First-principles data

- trirutile-type MgBi2O6, P substituting for Bi, 1 in every 8 substituted: PET-OMat-S (machine-learned potential) substitution energy -2.31 eV
- In4Ga4As7Sb (space group Pm), Mg substituting for In (site 4 of 4), 1 in 8: DFT-HSE06 (remark: doubtful: it includes the strain energy of another functional's geometry) substitution energy 0.14 eV
- tetragonal Ba2RuRhGe2 (space group P-4m2, tetragonal), Ni substituting for Rh, 1 in every 4 substituted: DFT (LDA) (remark: doubtful: it includes the strain energy of another functional's geometry) substitution energy 0.77 eV
- tetragonal MnFe3Al4 (space group P4/mmm, tetragonal), Co substituting for Fe (site 2 of 2), 1 in every 12 substituted: BEEF-vdW (remark: doubtful: it includes the strain energy of another functional's geometry) substitution energy -0.64 eV
- rhombohedral SnSb2Te4 (space group R-3m, rhombohedral), As substituting for Sn, 1 in every 4 substituted: DFT-HSE06 (remark: doubtful: it includes the strain energy of another functional's geometry) substitution energy 1.60 eV
- monoclinic Hf5FeSb2 (space group C2/c, monoclinic), Mo substituting for Fe, 1 in every 4 substituted: DFT-HSE06 (remark: doubtful: it includes the strain energy of another functional's geometry) substitution energy -0.46 eV
- rhombohedral ordered Mg0.5Zn0.5S0.75Se0.25 (space group R3m, rhombohedral), Li substituting for Zn (next to 4 S), 1 in every 8 substituted: DFT-PBEsol substitution energy 0.54 eV
- tetragonal IrO2 (space group P4_2/mnm, tetragonal), Cr substituting for Ir, 1 in every 8 substituted: TPSS (remark: doubtful: it includes the strain energy of another functional's geometry) substitution energy -3.47 eV
- trigonal Sc3ZrGe2C2 (space group P3m1, trigonal), Mg substituting for Sc (site 1 of 3), 1 in every 12 substituted: optB88-vdW (remark: doubtful: it includes the strain energy of another functional's geometry) substitution energy 2.44 eV
- YScZn6 (space group P4/mmm), Hg substituting for Zn (next to 8 Zn), 1 in 24: r2SCAN+SOC (remark: doubtful: it includes the strain energy of another functional's geometry) substitution energy 0.14 eV
- ZrNbSe4, Sb substituting for Zr in a sheet, 1 in every 6 substituted: MACE-MPA-0 (machine-learned potential) substitution energy 3.52 eV
- Nb (space group Im-3m), Zn substituting for Nb, 1 in 32: rev-vdW-DF2 (remark: doubtful: it includes the strain energy of another functional's geometry) substitution energy 0.02 eV
- orthorhombic Fe4Co2Pt5Ni5 (space group Amm2, orthorhombic), Ag substituting for Pt (next to 2 Co, 4 Fe, 2 Ni and 4 Pt), 1 in every 10 substituted: DFT-r2SCAN substitution energy 1.32 eV
- D022 VAl3, Au substituting for Al (site 2 of 2), 1 in every 27 substituted: PET-OMat-S (machine-learned potential) substitution energy -0.13 eV
- orthorhombic SrMgInAl2 (space group Imm2, orthorhombic), Ca substituting for Sr, 1 in every 9 substituted: r2SCAN+SOC substitution energy 0.26 eV
- Mg3Cd3Zn2Se8 (space group P-4), In substituting for Cd (site 2 of 2), 1 in 6: MS1 (remark: doubtful: it includes the strain energy of another functional's geometry) substitution energy 1.08 eV